DFT results

A neutral S vacancy (site 5 of 8) in BeCdZn2S4 (space group Cm) (32-atom cell, from the pure elements) was studied in HSE06 (remark: doubtful: it includes the strain energy of another functional's geometry), where its E<sub>form</sub> equals 2.70 eV.

Ga<sub>Ge</sub> (site 2 of 3) in tetragonal La<sub>2</sub>PdAu<sub>3</sub>Ge<sub>4</sub> (lanthanum palladium gold germanide) (space group P-4m2) (1 out of 16) was studied in r2SCAN+SOC, where its density of states N(E) averaged over approximately E<sub>F</sub> ± 0.4 eV equals 0.410 states/eV per atom.

Within r2SCAN, P<sub>Ge</sub> (site 2 of 3) in monoclinic Sn<sub>2</sub>Ge<sub>3</sub>Si<sub>7</sub> (space group Pm) (1 out of 6) is found to have a cell length a of 5.606 Å, a lattice constant b of 4.053 Å, a unit cell dimension c of 11.98 Å, a mean dopant-site bond length (CN = 4) of 2.376 Å and a relative change in volume per atom of -1.032 %.

Co<sub>Pd</sub> in a sheet of palladium(IV) fluoride (1 out of 4) was studied in r2SCAN (remark: doubtful: the moment doesn't fit the electron count, so bands are partly filled on this k-mesh), where its total magnetization of the cell equals 2.783 μB and its largest single-site spin moment (m<sub>max</sub>) equals 2.480 μB.

orthorhombic Cs<sub>3</sub>RbCd<sub>2</sub>Sn<sub>2</sub>Te<sub>8</sub> (space group P222) was studied in PET-MAD-S 1.6+D3(BJ) (machine-learned potential), where its ΔH<sub>f</sub> equals -0.84 eV/atom.

AlB2-type magnesium diboride(10-11) (8.5 Å thick) was studied in PBEsol, where its density of states N(E) averaged over approximately E<sub>F</sub> ± 0.2 eV equals 0.263 states/eV per atom.

monoclinic GeO2 (space group P21/c) was studied in HSE06, where its min. internuclear distance equals 1.858 Å.

Within r2SCAN, B<sub>i</sub><sup>0</sup> in rhombohedral Sc<sub>2</sub>GeSe (space group R-3m) (28-atom supercell) is found to have a maximum host-atom displacement of 0.437 Å.

Within PBEsol, the (110) surface of C54 TiGe2 (space group Fddd) (6.5 Å film) is found to have a density of states N(E) averaged over approximately E<sub>F</sub> ± 0.2 eV of 0.560 states/eV per atom.

Pd4Bi4Te3Se (space group R3) was studied in optB88-vdW, where its ΔH<sub>f</sub> equals -0.28 eV/atom.

H<sub>i</sub><sup>0</sup> in hexagonal CaRh<sub>6</sub>As<sub>4</sub> (calcium rhodium arsenide) (space group P-6m2) (33-atom supercell) was studied in r2SCAN, where its density of states N(E) averaged over approximately E<sub>F</sub> ± 0.4 eV equals 0.438 states/eV per atom.

tetragonal La<sub>2</sub>Ru<sub>2</sub>GeSi (space group P4mm) was studied in SG4, where its atomic volume equals 21.0 Å^3/atom.

Within r2SCAN, V<sub>Cr</sub><sup>0</sup> in rhombohedral KCrSeTe (space group R3m) (28-atom supercell) is found to have an average outward breathing displacement of the defect's nearest neighbours of 0.168 Å and a maximum host-atom displacement of 0.288 Å.

A (110) slab of tetragonal Ru<sub>4</sub>PdSi<sub>5</sub> (ruthenium palladium silicide) (space group P4/mmm) (8.3 Å thick) was studied in r2SCAN+SOC, where its work function Φ equals 4.92 eV.

HfZr2TiC2N2 (space group C2/m) was studied in HSE06 (remark: doubtful: it includes the strain energy of another functional's geometry), where its enthalpy of mixing ΔH<sub>mix</sub> from the R-3m end members HfTi<sub>3</sub>C<sub>2</sub>N<sub>2</sub> and HfZr<sub>3</sub>C<sub>2</sub>N<sub>2</sub> equals 42.70 meV atom⁻¹.

The (110) surface of MoAs2 (space group C2/m) (12.1 Å film) was studied in LDA, where its density of states N(E) averaged over approximately E<sub>F</sub> ± 0.2 eV equals 0.601 states/eV per atom.